Computed values

crystal	system	method	result
second transition state of Sc-O bond breaking during aqueous etching of Sc2O3 with H3PO4 (modeled by the Sc(OH)F(H2O)-OSc(OH)2(H2O) cluster)	3 further explicit waters, etchant at 1 mol/L, a path on which the metal first binds the new group; at this point: Sc-O forms	ωB97M-V/SMD//B3LYP-D4	Sc-O Wiberg bond order (bond to the leaving group) 0.45; intrinsic atomic orbital charge on the central Sc 1.39 e; intrinsic atomic orbital charge on the leaving O -0.81 e; Sc-O Wiberg bond order (forming bond) 0.07
first intermediate in Sc–O bond rupture by aqueous HF2⁻ attack on a Sc(OH)F(H2O)–OSc(OH)2(H2O) cluster representing Sc2O3	3 further explicit waters, etchant at 1 mol/L, a path on which the metal first binds the new group; at this point: with the bond whole and a new group other than water on the metal	ωB97M-V/SMD//B3LYP-D4	Sc-O Wiberg bond order (bond to the leaving group) 0.41